Simulation summary

DFT (PBE) run on NbSSe, freestanding sheet (remark: doubtful) finished: WF = 5.86 eV
DFT (PBEsol) run on MgFeClBr3, freestanding sheet finished: WF = 5.19 eV
revPBE+D3(BJ) run on PTeAsSe2, freestanding sheet, +6% in-plane uniaxial strain perpendicular to the shortest lattice vector, other dimensions fixed (remark: doubtful) finished: WF = 4.57 eV
DFT-LDA run on TaMoS2Se2, freestanding sheet finished: WF = 6.03 eV
DFT (PBEsol) run on NbWSe3S, freestanding sheet, under an in-plane biaxial strain of +0.8% finished: WF = 5.55 eV
HSE03 run on FeI2 (iron iodide), freestanding sheet, under an in-plane biaxial strain of -2.4% (remark: doubtful: this k-mesh is coarse for a metal) finished: WF = 5.07 eV
r2SCAN meta-GGA run on C, sheet (remark: doubtful) finished: WF = 4.27 eV
DFT-LDA run on CoFePBr, freestanding sheet (remark: doubtful) finished: WF = 5.00 eV
DFT (PBE) run on Sn2TeSSe2, freestanding sheet, under an in-plane biaxial strain of -0.75% (remark: doubtful) finished: WF = 4.99 eV
r2SCAN meta-GGA run on HfZrSe2Te2, freestanding sheet finished: WF = 5.01 eV
HSE06 hybrid DFT run on BiVBr6 (bismuth vanadium bromide), freestanding sheet (remark: doubtful: the run may have ended in a false, metastable or unconverged electronic or spin state) finished: WF = 6.65 eV
optB86b-vdW run on WTe2 (tungsten telluride), freestanding sheet, uniaxial strain of +3% in the sheet plane, transverse to the shortest primitive vector finished: WF = 4.48 eV
DFT (PBE) run on HfSnSe4 (hafnium tin selenide), freestanding sheet, uniaxial Δa/a0 = -1%, with a the shortest lattice vector finished: WF = 5.81 eV
DFT (PBEsol) run on Sn4S4Te3Se, freestanding sheet (remark: doubtful) finished: WF = 5.52 eV
DFT (PBEsol) run on Mn2VSbTe5, freestanding sheet (remark: doubtful) finished: WF = 4.97 eV
WC run on ordered TiTe1.5S0.5, freestanding sheet, under an in-plane biaxial strain of +3% (remark: doubtful) finished: WF = 5.22 eV
SCAN run on Ta3Se4S2, freestanding sheet finished: WF = 4.91 eV
optB88-vdW run on HfSiTe, freestanding sheet finished: WF = 4.99 eV
DFT-LDA run on CoVS2Br2, freestanding sheet, under an in-plane biaxial strain of +2.25% (remark: doubtful) finished: WF = 5.24 eV
DFT-LDA run on NbWS2Te2, freestanding sheet (remark: doubtful) finished: WF = 5.81 eV
DFT (PBE) run on NbWS2Se2, freestanding sheet finished: WF = 5.59 eV
DFT-LDA run on WTaTe4 (tungsten tantalum telluride), freestanding sheet, under an in-plane biaxial strain of +1.5% finished: WF = 5.03 eV
DFT (PBE) run on NbMoS3Se, freestanding sheet, εxx = +1.5%, other strain components zero, x ∥ shortest lattice vector (remark: doubtful) finished: WF = 5.98 eV
DFT (PBE) run on CuAlAsI, freestanding sheet, under an in-plane biaxial strain of +4.8% (remark: doubtful) finished: WF = 4.42 eV
DFT (PBEsol) run on TiVO4 (titanium vanadium oxide), freestanding sheet, uniaxial strain of -0.75% in the sheet plane, transverse to the shortest primitive vector finished: WF = 6.25 eV
DFT (PBE) run on TiSeTe, freestanding sheet, uniaxial Δa/a0 = +1%, with a the shortest lattice vector (remark: doubtful) finished: WF = 5.02 eV
optB88-vdW run on ordered CuSe0.5Te0.5, freestanding sheet (remark: doubtful) finished: WF = 5.91 eV
DFT (PBEsol) run on VOBr, freestanding sheet, under an in-plane biaxial strain of +4% finished: WF = 5.20 eV
DFT (PBE) run on ReSSe, sheet finished: WF = 4.30 eV
DFT (PBE) run on NbSn3S8 (niobium tin sulfide), freestanding sheet, under an in-plane biaxial strain of -1% finished: WF = 5.82 eV
WC run on HfZrTiSe6, sheet, -0.75% biaxial strain in its plane finished: WF = 5.25 eV
vdW-DF-C09 run on HfSnS2Se2, sheet, +1.6% biaxial strain in its plane finished: WF = 6.27 eV